DFT results

Within optB88-vdW//rev-vdW-DF2, the CH3CHCH* → CH3CCH* + H* step on the Si-terminated PtSi(011) slab (axes b < a < c) (remark: not checked against measurements) is found to have a ΔEr (each adsorbed species calculated separately) of -0.01 eV. the reaction acac* → CH3C(O)CHC(CH2)O* + H* on Ru(10-15) (acac: acetylacetonate) was studied in r2SCAN+rVV10//rev-vdW-DF2 (remark: not checked against measurements), where its ΔEr (each adsorbed species calculated separately) equals -0.43 eV.